Computed values

The (10-10) surface plane of melonite (nickel ditelluride) (film thickness 16.6 Å) was studied in DFT-PBE, where its mean distance to the nearest neighbour equals 2.567 Å, its distance between the film's outermost nuclei equals 15.49 Å and its shortest distance between two atoms equals 2.543 Å. Within DFT-PBE, a (11-20)-oriented trigonal CoNiCu surface (space group P3m1, trigonal) (film thickness 6.3 Å) is found to have a mean distance to the nearest neighbour of 2.402 Å, a distance between the film's outermost nuclei of 5.013 Å and a shortest distance between two atoms of 2.323 Å. Within DFT-PBE, Cl_S (site 2 of 7) in trigonal W4S7Te (space group P3m1, trigonal) (1 of 21 replaced) (remark: doubtful) is found to have a net spin moment of the cell of 0.360 μB and a largest spin moment on one atom of 0.080 μB. Sb_Ti (site 1 of 2) in trigonal BaSr2Ti3O9 (space group P-3m1, trigonal) (1 of 9 replaced) was studied in DFT-PBE (remark: doubtful), where its substitution energy equals 6.03 eV.